Within PET-OMAD-S (machine-learned potential), Mg2La2CuAgP4 in Cm is found to have a transverse elastic wave velocity in the polycrystal of 2.705 km s⁻¹ and a ΘD (elastic) of 327.7 K.

Within MACE-MPA-0 (machine-learned potential), PtPd7B4 in Cm is found to have a transverse elastic wave velocity in the polycrystal of 2.180 km s⁻¹ and a ΘD (elastic) of 310.6 K.

ZnHg2CdTe2S2 in Cm was studied in PBEsol, where its transverse elastic wave velocity in the polycrystal equals 1.588 km s⁻¹ and its ΘD (elastic) equals 175.5 K.

ordered AlP0.6Sb0.4 in I-4m2 was studied in PBEsol, where its transverse elastic wave velocity in the polycrystal equals 3.344 km s⁻¹ and its ΘD (elastic) equals 386.2 K.

SnCdLiNaS3Se in P1 was studied in PBEsol, where its transverse elastic wave velocity in the polycrystal equals 1.703 km s⁻¹ and its ΘD (elastic) equals 195.1 K.

Ge2As2O in Cmc21 was studied in PBEsol, where its transverse elastic wave velocity in the polycrystal equals 2.038 km s⁻¹ and its ΘD (elastic) equals 243.2 K.

Within PBEsol, Hg4Cd2SeS5 in Cm is found to have a transverse elastic wave velocity in the polycrystal of 1.515 km s⁻¹ and a ΘD (elastic) of 172.5 K.

Within PET-OMAD-S (machine-learned potential), ordered Ba0.25Sr0.75Mg in Im-3m is found to have a transverse elastic wave velocity in the polycrystal of 1.965 km s⁻¹ and a ΘD (elastic) of 196.6 K.

Within r2SCAN, WAlN3 in P21/m is found to have a transverse elastic wave velocity in the polycrystal of 2.485 km s⁻¹ and a ΘD (elastic) of 348.4 K.

Ca2WSeO8 in I-4 was studied in r2SCAN, where its transverse elastic wave velocity in the polycrystal equals 2.870 km s⁻¹ and its ΘD (elastic) equals 408.0 K.

Within PBEsol, Mg6TeS5 in P31m is found to have a transverse elastic wave velocity in the polycrystal of 2.552 km s⁻¹ and a ΘD (elastic) of 296.5 K.

Within Stillinger-Weber (force field), CdZn3Te2Se2 in Pmm2 is found to have a transverse elastic wave velocity in the polycrystal of 2.237 km s⁻¹ and a ΘD (elastic) of 249.0 K.

BeHgZn3S3Te2 in Cm was studied in PBEsol, where its transverse elastic wave velocity in the polycrystal equals 2.245 km s⁻¹ and its ΘD (elastic) equals 265.4 K.

Within PET-MAD-S 1.6 (machine-learned potential), Ga2CuAsSeS in C2221 is found to have a transverse elastic wave velocity in the polycrystal of 2.588 km s⁻¹ and a ΘD (elastic) of 310.6 K.

Sc5ZrC3 in Cm was studied in PET-OMat-S (machine-learned potential), where its transverse elastic wave velocity in the polycrystal equals 3.535 km s⁻¹ and its ΘD (elastic) equals 448.9 K.

Be3Ba3As2PH3 in R3 was studied in PET-OMAD-S (machine-learned potential), where its transverse elastic wave velocity in the polycrystal equals 2.972 km s⁻¹ and its ΘD (elastic) equals 376.0 K.

Within PBEsol, ordered In0.6Al0.4P in I-4m2 is found to have a transverse elastic wave velocity in the polycrystal of 3.052 km s⁻¹ and a ΘD (elastic) of 355.1 K.

Mg2Cd2HgTe5 in Imm2 was studied in PBEsol, where its transverse elastic wave velocity in the polycrystal equals 1.539 km s⁻¹ and its ΘD (elastic) equals 159.2 K.

Cu3AgCo in R3m was studied in PBEsol, where its transverse elastic wave velocity in the polycrystal equals 2.508 km s⁻¹ and its ΘD (elastic) equals 362.4 K.

Al2GaIn5O12 in P1 was studied in MACE-MPA-0 (machine-learned potential), where its transverse elastic wave velocity in the polycrystal equals 3.323 km s⁻¹ and its ΘD (elastic) equals 485.0 K.

AgHg2GaSe2S2 in Fmm2 was studied in PBEsol, where its transverse elastic wave velocity in the polycrystal equals 1.583 km s⁻¹ and its ΘD (elastic) equals 182.4 K.

Within PET-OMat-S (machine-learned potential), GaAlSrS2Se2 in Ama2 is found to have a transverse elastic wave velocity in the polycrystal of 2.245 km s⁻¹ and a ΘD (elastic) of 250.3 K.

Within PET-MAD-S 1.6 (machine-learned potential), Pb2ZnBeSbPAs2 in P1 is found to have a transverse elastic wave velocity in the polycrystal of 2.110 km s⁻¹ and a ΘD (elastic) of 237.3 K.

AlGa2In2As5 in Imm2 was studied in PBEsol, where its transverse elastic wave velocity in the polycrystal equals 2.589 km s⁻¹ and its ΘD (elastic) equals 294.3 K.

Within SevenNet-l3i5 (machine-learned potential), ordered Ni5Si0.5Ge0.5 in P-1 is found to have a transverse elastic wave velocity in the polycrystal of 2.671 km s⁻¹ and a ΘD (elastic) of 402.9 K.

Within PET-OMAD-S (machine-learned potential), ordered Sn0.75Si0.25S2 in P-4 is found to have a transverse elastic wave velocity in the polycrystal of 1.885 km s⁻¹ and a ΘD (elastic) of 209.9 K.

Within PBEsol, InSiCN in P3m1 is found to have a transverse elastic wave velocity in the polycrystal of 4.200 km s⁻¹ and a ΘD (elastic) of 598.4 K.

Y4AgAu3Te2 in Imm2 was studied in MACE-MPA-0 (machine-learned potential), where its transverse elastic wave velocity in the polycrystal equals 1.600 km s⁻¹ and its ΘD (elastic) equals 178.8 K.

Within PBEsol, SrBa3Li4P4 in C2/m is found to have a transverse elastic wave velocity in the polycrystal of 2.929 km s⁻¹ and a ΘD (elastic) of 334.4 K.

Within SevenNet-l3i5 (machine-learned potential), PbSnGeCSi8 in P1 is found to have a transverse elastic wave velocity in the polycrystal of 2.485 km s⁻¹ and a ΘD (elastic) of 300.2 K.

Within r2SCAN, Al2CuRh in P4/mmm is found to have a transverse elastic wave velocity in the polycrystal of 3.108 km s⁻¹ and a ΘD (elastic) of 439.9 K.

Within HSE06, Al2LuN3 in Imm2 is found to have a transverse elastic wave velocity in the polycrystal of 3.430 km s⁻¹ and a ΘD (elastic) of 496.0 K.